First-principles data

In2GaAlS6 (R3)
functional: MS2
remark: doubtful: it includes the strain energy of another functional's geometry
E_form: -0.76 eV per atom

TaSnTe4, two-dimensional crystal
functional: PET-MAD-S 1.6 (machine-learned potential)
E_form: -0.27 eV per atom

CoCu (Pmm2)
functional: GGA-PBE
remark: doubtful: it includes the strain energy of another functional's geometry
E_form: 0.17 eV per atom

TaWMo2Se8 (Cm)
functional: GGA-PBE
remark: doubtful: it includes the strain energy of another functional's geometry
E_form: -0.64 eV per atom

Ga8Te2Se3S3 (P3m1)
functional: PET-OMat-S+D3(BJ) (machine-learned potential)
E_form: -0.51 eV per atom

yttrium scandate (Imma)
functional: MACE-MPA-0 (machine-learned potential)
E_form: -3.62 eV per atom

Tm5V21B4 (P6/mmm)
functional: GGA-PBE
E_form: 0.02 eV per atom

Cs2CuInI6 (Fm-3m)
functional: GGA-PBE
E_form: -0.94 eV per atom

BaSrZr2O6 (Amm2)
functional: SevenNet-0 (machine-learned potential)
E_form: -3.25 eV per atom

Pt2Ni2GeSi3 (Pm)
functional: GGA-PBE
remark: doubtful: it includes the strain energy of another functional's geometry
E_form: -0.52 eV per atom

CdSnS3 (R-3)
functional: PET-OMat-S+D3(BJ) (machine-learned potential)
E_form: -0.55 eV per atom

SnPtTe4, two-dimensional crystal
functional: GGA-PBE
remark: doubtful: it includes the strain energy of another functional's geometry
E_form: -0.19 eV per atom

VTiSi (F-43m)
functional: MACE-MPA-0 (machine-learned potential)
E_form: 0.34 eV per atom

MoSTe (P63mc)
functional: vdW-DF
E_form: -0.53 eV per atom

Zr2WHfSi4 (Pm)
functional: r²SCAN
E_form: -0.64 eV per atom

Hf4ZrFeAs9 (P4/n)
functional: GGA-PBE
E_form: -0.72 eV per atom